Computed values

With LDA, we obtain for TiO₂ (anatase, 8 f.u. cell, 1 C in place of Ti) (stress-free, space group P1, the ideal anatase cell's axes a ≤ b) (remark: the same calculation in r2SCAN+rVV10 missed its lab check; the cell is polar, so this may be a frozen ferroelectric's response) a soft-mode frequency ω_s in the a direction of 280 cm^-1, a soft phonon frequency for polarization along b of 252 cm^-1, a frequency of the c-polarised soft phonon of 280 cm^-1, a soft-mode fraction of the ionic dielectric tensor component ε_ion,aa of 0.19, a relative weight of the soft mode in the phonon part of the permittivity (E ∥ b) of 0.13 and a soft-mode fraction of the ionic dielectric constant along c of 0.12.

With PBEsol, we obtain for rutile TiO2 with 2 Al for Ti and 1 O vacancy in 8 formula units (lowest arrangement found, (101) film at 0% biaxial strain, space group Cm, the ideal rutile cell's axes) (remark: the same calculation in r2SCAN+rVV10 missed its lab check; r2SCAN+rVV10 missed a lab check of how strain shifts anatase's soft mode; undoped rutile TiO2 comes out much too soft) a soft-mode frequency ω_s in the a direction of 264 cm^-1, a soft phonon frequency for polarization along b of 264 cm^-1, a frequency of the c-polarised soft phonon of 129 cm^-1, a soft-mode fraction of the ionic dielectric tensor component ε_ion,aa of 0.16, a relative weight of the soft mode in the phonon part of the permittivity (E ∥ b) of 0.17 and a soft-mode fraction of the ionic dielectric constant along c of 0.41.